Task: estimate the DFT-PBEsol result for BaReN3 (space group Cmcm, #63).
Answer: K_0 93 GPa

Task: estimate the DFT-PBEsol result for Cs2AuI (space group P4/mmm, #123).
Answer: hole conductivity effective mass (directional harmonic mean) 0.439 m0, Hill-averaged shear modulus G_H 8.24 GPa, Young's modulus E in the Hill approximation 20.50 GPa, elastic modulus C11 24.43 GPa and elastic modulus C12 7.93 GPa

Task: estimate the DFT-HSE06 result for Pb3SnSe4 (space group C2/m, #12).
Answer: calculated direct gap E_g,dir 0.462 eV

Q: What does DFT-r2SCAN give for SrCaNCl (space group R-3m, #166) (remark: without LO-TO splitting)?
A: The top zone-centre optical mode is 487 cm⁻¹.

Task: estimate the HSE06+BSE result for MgS (space group P63mc, #186).
Answer: n(589 nm) with excitonic effects 2.211
Experiment gives MgS (halite structure, Fm-3m) a refractive index of 2.27 (at 589 nm).

Q: What does rSCAN give for Be5Ti (space group P6/mmm) (on the lattice of Be5Hf)?
A: The D(E) averaged from about 0.2 eV below to about 0.2 eV above E_F is 0.319 states/eV per atom.

Q: What does optB88-vdW give for W2PtPd3 (space group Pmm2) (on the lattice of Nb2PtPd3)?
A: The calculated electronic band gap is 0.00 eV.

Task: estimate the DFT-PBEsol result for TaAu2 (space group P21/m, #11).
Answer: mean atomic volume 17.0 A^3/atom